Computed values

| Formula | Symmetry | Case | Method | Result | experiment |
|---|---|---|---|---|---|
| cesium silver bismuth chloride (Cs₂AgBiCl₆) | No. 164 | - | r2SCAN+rVV10 | minimum optical vibrational frequency 36 cm-1; phonon ω_max 260 cm-1 | - |
| NiPtIn₂Sn₂ | No. 115 | - | r²SCAN | net spin moment 0.00 μB/atom | - |
| Ga₄GeSiTe₂ | No. 82 | - | DD-RSH-CAM with spin-orbit coupling | theoretical Eg 1.18 eV | - |
| Rb₂ZrSe₃ | No. 63 | - | r2SCAN+rVV10 | heat of formation -1.59 eV per atom | - |
| LaNiSb | No. 194 | compare: mixture | PBE | volume per atom (PBE) 23.99 A^3/atom; ΔEf (PBE) -0.877 eV per atom | - |
| Li₄AgCl₅ | No. 166 | - | DD-RSH-CAM with spin-orbit coupling | theoretical DD-RSH-CAM minimum direct gap minus fundamental gap 0.00 eV | - |
| LuCoC | P42/mmc | - | r2SCAN+rVV10 | ωp,max 2.89 eV; plasma frequency ratio (largest/intermediate) 1.0 | - |
| CsSe | P63/m | - | r²SCAN | theoretical Eg 0.00 eV | - |
| Zr₃Re₄Os₅ | No. 156 | - | LDA | 1/α at 30.4 nm (TDDFT) 15.6 nm; 1/α at 58.4 nm (TDDFT) 5.7 nm; TDDFT reflectance at 30.4 nm 1.3 %; TDDFT reflectance at 58.4 nm 29.6 % | - |
| KCO₂(NO₃) | No. 1 | - | r²SCAN | net spin moment 0.00 μB/atom | - |
| LuPdCd | No. 189 | - | r²SCAN | heat of formation -0.69 eV per atom | - |
| sodium hexafluoroyttrate (Na₃YF₆) | No. 146 | - | LDA | atomic volume 13.5 A^3/atom | - |
| octalithium plumbate (Li₈PbO₆) | No. 148 | - | r²SCAN | conduction-band density of states effective mass 0.75 m0; smallest principal value of the conduction-band effective mass tensor 0.69 m0; largest principal value of the conduction-band effective mass tensor 0.83 m0; energy separation to the next conduction band at the CBM 4.84 eV; hole DOS mass 10.08 m0; smallest principal effective mass of holes 1.99 m0 | - |
| La₂BCN | No. 107 | - | r2SCAN+rVV10 | net spin moment 0.00 μB/atom | - |
| CoSb2O3Br2 | P-1 | - | r2SCAN+rVV10, calibrated | isomer shift δ(¹²¹Sb) -4.79 mm/s | - |
| Cu2ZrSeS2 | Pmma | - | r²SCAN | smallest principal value of the conduction-band effective mass tensor 0.38 m0; largest principal value of the conduction-band effective mass tensor 0.56 m0; conduction-band density of states effective mass 0.49 m0; energy separation to the next conduction band at the CBM 0.27 eV; smallest vertical gap to the next band up among states near the conduction band edge 0.14 eV; magnitude of the exchange splitting of the conduction band edge 0.00 eV | - |
| HfZn3 | Pm-3m | - | r2SCAN+rVV10 | volumetric mass density 9.86 g/cm^3; decomposition energy ΔEd (compound minus competing phases) 22 meV atom⁻¹; cohesion energy 3.15 eV per atom; DOS at the Fermi level 0.56 per eV per atom | - |
| Li2Be2SbAs | P-4m2 | - | HSE06, on the structure from r2SCAN, of the electrons alone, at long wavelengths | birefringence at the HSE06 level 0.004; index of refraction calculated with HSE06 3.218 | - |
| BaIrB | No. 64 | - | r²SCAN | net spin moment 0.00 μB/atom | - |
| potassium hexaiodoplatinate(IV) (K₂PtI₆) | No. 87 | - | r2SCAN+rVV10 | heat of formation -0.88 eV per atom | - |
| KLaPdO₃ | No. 12 | - | r2SCAN+rVV10 | minimum optical vibrational frequency 91 cm-1; highest zone-centre vibrational frequency including the LO shift 700 cm-1; total hyperbolic bandwidth 387 cm-1 | - |
| BaPo(BO₃)₂ | No. 148 | - | PBEsol | volumetric mass density 5.43 g/cm^3 | - |
| LiCrS₂ | No. 141 | - | r2SCAN+rVV10 | net spin moment 0.00 μB/atom | - |
| Ga₂SnSiS₆ | No. 1 | - | PBEsol | net spin moment 0.00 μB/atom | - |
| Cd5Zr2S4Cl10 | P2 | - | derived from a calculation of effective masses (r2SCAN on HSE06+D3's structure, without spin-orbit coupling) | average intralayer effective mass of electrons at the r²SCAN level 0.25 m0 | - |
| Bi₁₂ThO₂₀ | No. 197 | - | r²SCAN | heat of formation -1.49 eV per atom | - |
| CsSn₂Br₅ | No. 140 | - | r2SCAN+rVV10 | conduction-band density of states effective mass 1.13 m0; smallest principal value of the conduction-band effective mass tensor 0.29 m0; energy separation to the next conduction band at the CBM 0.48 eV; hole DOS mass 6.07 m0; smallest principal effective mass of holes 2.41 m0; largest principal effective mass of holes 4.29 m0 | - |
| LiPF6 | R-3 | - | r²SCAN | net spin moment 0.00 μB/atom | - |
| 1T'''-molybdenum disulphide | No. 157 | - | r2SCAN+rVV10 | volumetric mass density 4.79 g/cm^3; decomposition energy ΔEd (compound minus competing phases) 198 meV atom⁻¹; cohesion energy 4.85 eV per atom | MoS2 (2H, P63/mmc): density 4.9 g/cm³; MoS2 (molybdenite-2H, P63/mmc): cohesive energy 1488.1 kJ/mol (298 K, enthalpy of atomisation from thermochemical data) |
| In2Se2S | Cc | - | r2SCAN+rVV10 | theoretical smallest direct band-gap energy Eg,dir 1.40 eV | - |
| NaPbLaCl₆ | No. 143 | - | r2SCAN+rVV10 | atomic volume 24.3 A^3/atom | - |
| thallium(I) molybdate (Tl₂MoO₄) | No. 33 | - | HSE06 | theoretical smallest direct band-gap energy Eg,dir 4.21 eV; theoretical band-gap energy (incl. SOC) 3.79 eV | - |